First-principles data

Rb2FeF5 in P4/mmm by LDA => calculated band-gap energy 0.9 eV
Cd6BeS3Te4 in R3m, at 2 GPa by r2SCAN => calculated band-gap energy 0.5 eV
LaYAl2O6 in Imm2 by HSE06@PBE => calculated band-gap energy 6.0 eV
Sn2Pb5Si in Pmm2 by HSE06 => calculated band-gap energy 0.0 eV